Computed values

WC run on Al2In (space group P-3m1), -3% biaxial strain parallel to (0001) finished: mean density of states in a window of roughly ±0.2 eV centred on EF = 0.402 states/eV per atom, Fermi velocity averaged over the Fermi surface = 12.95 10⁵ m/s, energy relative to the unstrained structure = 15.04 meV/atom, mean in-plane stress (negative in compression) = -4.125 GPa